{"compound": "ZrNi6Al", "space_group": "P4/mmm, no. 123", "system": "P = 8 GPa", "method": "HSE", "remark": "without LO-TO splitting", "maximum zone-center phonon frequency (no LO-TO splitting) [cm-1]": 349}
{"compound": "HfSi5C6", "space_group": "R3, no. 146", "method": "GGA-PBEsol", "compression modulus [GPa]": 201}
{"compound": "RhCu2Zn3", "space_group": "P4/mmm, no. 123", "method": "LDA", "density of states within about 0.2 eV of the Fermi energy [states/eV per atom]": 0.298}
{"compound": "MnRuAl", "space_group": "P4/nmm, no. 129", "method": "PET-OMat-S (machine-learned potential)", "compression modulus [GPa]": 205}
{"compound": "CsMg3ZnPAs2", "space_group": "Pmm2, no. 25", "method": "PET-OMat-S+D3(BJ) (machine-learned potential)", "remark": "without LO-TO splitting", "maximum zone-center phonon frequency (no LO-TO splitting) [cm-1]": 330}
{"compound": "VF5", "space_group": "P4/n, no. 85", "system": "P = 3 GPa", "method": "G0W0+BSE", "ground-state direct-exciton binding energy [eV]": 3.805, "lowest bright exciton energy [eV]": 4.059, "BSE refractive index at 589 nm": 1.639}
{"compound": "CaMgAsH", "space_group": "P4/nmm, no. 129", "method": "LDA+SOC", "formation enthalpy [eV per atom]": -0.85}
{"compound": "Sr2CaSbBr2Cl", "space_group": "P4/mmm", "method": "HSE", "formation enthalpy [eV per atom]": -1.98}
{"compound": "BaSrAsI", "space_group": "R3m, no. 160", "method": "LDA", "formation enthalpy [eV per atom]": -1.62}
{"compound": "ordered LiTa0.5Nb0.5O3", "space_group": "Imm2, no. 44", "method": "r²SCAN", "computed band gap [eV]": 3.14}
{"compound": "ordered CsMgAuSe1.5S0.5", "space_group": "Cm, no. 8", "method": "r²SCAN", "conduction-band effective mass [mₑ]": 0.43}
{"compound": "BaAgIBr2", "space_group": "C2/m, no. 12", "method": "GGA-PBEsol", "harmonic mean of the directional hole effective masses [mₑ]": 0.775, "GH [GPa]": 8.36, "Hill Young's modulus EH [GPa]": 22.42, "highest zone-center phonon frequency of the computed cell [cm-1]": 152.6, "mixing enthalpy with respect to C2/m BaAgI3 and C2/m BaAgBr3 [meV atom⁻¹]": 11.89, "Poisson's ratio (Voigt–Reuss–Hill average)": 0.342}
{"compound": "ordered Mg0.25Zn0.75Se0.5Te0.5", "space_group": "P3m1, no. 156", "system": "P = 2 GPa", "method": "r²SCAN0", "computed band gap [eV]": 2.76}
{"compound": "MgCdZnMoO6", "space_group": "R3, no. 146", "method": "r²SCAN+D3(BJ)-ATM", "formation enthalpy [eV per atom]": -2.02}
{"compound": "Ba4AsI5", "space_group": "C2/m", "method": "HSE", "computed lowest direct band-gap energy E_dir [eV]": 2.366}
{"compound": "HfTiSi2S8", "space_group": "I-4m2", "system": "-2.25% uniaxial strain along [100]", "method": "rev-vdW-DF2", "average volume per atom [Å3/atom]": 19.7}
{"compound": "SrPd2GaP", "space_group": "I4mm, no. 107", "method": "GGA-PBEsol", "density of states within about 0.2 eV of the Fermi energy [states/eV per atom]": 0.587, "GH [GPa]": 32.92, "Hill Young's modulus EH [GPa]": 88.34, "C11 [GPa]": 148.4, "C12 [GPa]": 42.83, "C13 [GPa]": 81.66}
{"compound": "TaW2N3", "space_group": "R32, no. 155", "method": "vdW-DF2", "density of states within about 0.4 eV of the Fermi energy [states/eV per atom]": 0.530, "mixing enthalpy with respect to P-6m2 WN and P-6m2 TaN [meV atom⁻¹]": -6.987}
{"compound": "InCdBiBr4Cl2", "space_group": "C2, no. 5", "method": "GGA-PBEsol", "average volume per atom [Å3/atom]": 33.5}
{"compound": "MoCo", "space_group": "P4/mmm", "system": "on the lattice of MoIr", "method": "r²SCAN", "density of states within about 0.2 eV of the Fermi energy [states/eV per atom]": 1.016, "Fermi velocity averaged over the Fermi surface [10⁵ m/s]": 4.513, "spin polarization P close to the Fermi level [%]": -1.20, "largest on-site spin moment [Bohr magnetons]": 1.788}
{"compound": "Rb3ClBr2", "space_group": "P-3m1, no. 164", "system": "lattice fixed to that of Cs3ClBr2", "method": "GGA-PBEsol", "remark": "without LO-TO splitting", "maximum zone-center phonon frequency (no LO-TO splitting) [cm-1]": 110}
{"compound": "InAl4NAs4", "space_group": "Imm2, no. 44", "method": "HSE", "crystal density [g/cm³]": 4.349, "avg. NN distance rNN [Å]": 2.335, "length of lattice vector a [Å]": 3.901, "unit cell dimension b [Å]": 3.904, "cell parameter along the c axis [Å]": 26.90, "average N-site bond length (4 nearest neighbors) [Å]": 2.075}
{"compound": "CaBe2P2", "space_group": "P-3m1, no. 164", "method": "r²SCAN+rVV10", "formation enthalpy [eV per atom]": -0.86}
{"compound": "Sc2IrCu", "space_group": "Fm-3m, no. 225", "method": "vdW-DF-cx", "average volume per atom [Å3/atom]": 16.4}
{"compound": "NaPtPS2O2", "space_group": "Ima2", "method": "r²SCAN+D3(BJ)-ATM", "formation enthalpy [eV per atom]": -1.18}
{"compound": "IrRu2", "space_group": "I4/mmm, no. 139", "system": "lattice fixed to that of IrPt2", "method": "PBEsol+DMFT", "largest screened d-shell local moment in the paramagnetic phase [Bohr magnetons]": 0.133, "maximum equal-time d-shell moment [Bohr magnetons]": 1.619, "mass enhancement m*/m": 1.169}
{"compound": "In2Ga2NSb3", "space_group": "P3m1, no. 156", "method": "r²SCAN", "remark": "without LO-TO splitting", "maximum zone-center phonon frequency (no LO-TO splitting) [cm-1]": 508}
{"compound": "ordered Al1.5Ga0.5CO", "space_group": "Fmm2, no. 42", "system": "+1.6% [010] uniaxial strain", "method": "GGA-PBEsol", "remark": "doubtful", "static dielectric constant": 13.1}
{"compound": "BC8 Si", "system": "+3% [001] uniaxial strain", "method": "GFN1-xTB (tight binding)", "remark": "without LO-TO splitting", "maximum zone-center phonon frequency (no LO-TO splitting) [cm-1]": 374, "observed": "unstrained Si (diamond, Fd-3m): highest zone-centre phonon 15.56 THz, or 519 cm⁻¹ (Raman spectroscopy)"}
{"compound": "MnCo3", "space_group": "R-3m", "method": "GGA-PBEsol", "remark": "doubtful", "formation enthalpy [eV per atom]": 0.05}
{"compound": "SnGeSi4", "space_group": "I-4m2, no. 119", "system": "(001) in-plane biaxial strain of -1.5%", "method": "r²SCAN", "lattice strain perpendicular to the (001) planes [%]": 1.122}
{"compound": "NbW3MoC5", "space_group": "P3m1", "method": "rSCAN", "remark": "doubtful: it includes the strain energy of another functional's geometry", "formation enthalpy [eV per atom]": -0.26}